crystal & system & method & remark & net Rh deposition per ALD cycle at 400 °C [atoms/nm²] \\
\hline
Rh-on-Rh(211) thermal ALD with a cyclopentadienyl(butadiene)rhodium dose ahead of each O3 dose & doses: 10 Pa for 2 s then 100 Pa for 10 s, with 5 s purges & a mean-field microkinetic model on r²SCAN+rVV10//rev-vdW-DF2 (worse than guessing on published processes) & this model missed its lab check; every site acts as a step edge in the model; the precursor already loosens a ligand as it lands; the model has no sink for the precursor's carbon, so any that stays limits growth; crowding rests on a rough rule; saturation is unsure, as dense layers rebuild the surface; the slab's lower magnetic state isn't used; self-limited growth & 5.0 \\